Simulation summary

Q: What does r²SCAN+rVV10 give for Sb5Se8 (F-43m)?
A: The average volume per atom is 31.1 Å3/atom.

Task: estimate the r2SCAN result for wurtzite-stannite Cu2CdGeS4 (Pmn21).
Answer: BTE-calculated LTC along the a axis at 300 K using r2SCAN 4.91 W m⁻¹ K⁻¹, r2SCAN lattice thermal conductivity κL in the b direction at 300 K from the phonon Boltzmann equation 3.88 W m⁻¹ K⁻¹, κL,c(300 K) from DFT (r2SCAN) + phonon BTE 4.77 W m⁻¹ K⁻¹, phonon mean free path at which the normalized cumulative κL reaches 0.5 (BTE with r2SCAN, T = 300 K) 147.5 nm, directionally averaged lattice thermal conductivity κl at 300 K for a monoisotopic composition (Peierls–Boltzmann equation, r2SCAN) 4.58 W m⁻¹ K⁻¹ and four-phonon scattering fraction for heat-carrying modes at 300 K from the Boltzmann transport equation with r2SCAN 15.9 %

Task: estimate the r²SCAN+rVV10 result for chalcopyrite ZnGeAs₂.
Answer: bulk modulus K 73 GPa

Q: What does r2SCAN give for CaZnSi (P63/mmc)?
A: The formation energy from the elements is -0.53 eV/atom.

In the lab, Zn3P2O8 (phase not stated) shows a formation enthalpy of -2892 kJ/mol (298 K).
Q: What does r²SCAN+rVV10 give for Zn₃P₂O₈ (C2/c)?
A: The formation energy from the elements is -2.16 eV/atom.

Task: estimate the r2SCAN result for the (331) facet of BiAl₈P₇ (F-43m) (remark: may be polar).
Answer: specific surface energy 1.07 J m-2

Q: What does r2SCAN give for Al₃YO₆ (C2/c)?
A: The average volume per atom is 10.7 Å3/atom.

Q: What does HSE06 give for AlMnF₅ (Cmcm)?
A: The magnetic moment per atom is 0.00 μB/atom.